DFT results

[r2SCAN+rVV10] Y4ON3 (R-3m): E_form = -2.38 eV atom⁻¹
[r2SCAN] Ga2GeO5 (Pnma): ρ = 5.10 g cm⁻³, decomposition energy (negative if stable) = 33 meV atom⁻¹, cohesion energy = 4.92 eV atom⁻¹; vs measured: Ga2GeO5 (Pnnm): density = 4.98 g/cm³
[r2SCAN] Ir2Si3S3 (R-3), point defect V_Ir^0: change in total supercell magnetisation on introducing a vacancy = 1 μB
[r2SCAN] RhMg2B6 (Pbam): ρ = 4.28 g cm⁻³, decomposition energy (negative if stable) = -20 meV atom⁻¹, cohesion energy = 5.41 eV atom⁻¹, density of states at the Fermi energy = 0.07 per eV per atom